Simulation summary

| compound | space group | case | theory | theoretical direct band gap [eV] | experiment |
|---|---|---|---|---|---|
| cubic BaTiO3 | Pm-3m | - | GW (G0W0 from PBE) | 3.203 | band gap = 3.41 eV (thermal gap from high-temperature equilibrium conductivity (above 600 C), conductivity minimum vs PO2) |
| Al2SeS | P-6m2 | +2.4% biaxial strain in (0001), no Poisson relaxation | GW (G0W0 from PBE) | 3.096 | - |
| InGa4AlN6 (indium gallium aluminum nitride) | P3m1 | - | PBE0@PBE | 2.755 | - |
| HfZrO4 (hafnium zirconium oxide) | Cmmm | - | GW (G0W0 from PBE) | 5.248 | - |